Computed values

Compound & Space group & System & Method & max. power factor/τ (T = 300 K) [×10¹⁰ W/(m K² s)] & max. power factor/τ (T = 600 K) [×10¹⁰ W/(m K² s)] & max. power factor/τ (T = 900 K) [×10¹⁰ W/(m K² s)] \\
\hline
SrCa(CO3)2 & Pmc21 & holes & r2SCAN + SOC & 14 & 22 & 23 \\